Computed values

* pristine ruthenium (0001) substrate, surface Ru atom (bonded to 9 Ru, and to O and Ru of the adsorbate; 0.1 Å above the adsorbate-free surface's top heavy atom; one of 2 alike) beside reacted RuO4 (split into O2Ru (on Ru) and 2 × O (on Ru)), surface concentration Γ = 0.99 nm⁻²: RPBE ΔSCF on r2SCAN+rVV10 geometries (remark: its lab check passed, but had no case like this; other products may be lower) Fermi-referenced Ru 3d5/2 XPS binding energy calibrated to a single measured peak 280.09 eV, Ru 3d5/2 BE shift from the substrate signal 0.10 eV